Calculated properties

formula; symmetry; functional; cell parameter a [Å]; b-axis lattice constant [Å]; c [Å]; ρ [g/cm3]; avg. NN distance r_NN [Å]; lattice parameter β (conventional cell) [°]
Al6As2PSb3; Cm; PBEsol; 7.205; 12.48; 7.230; 3.834; 2.480; 109.4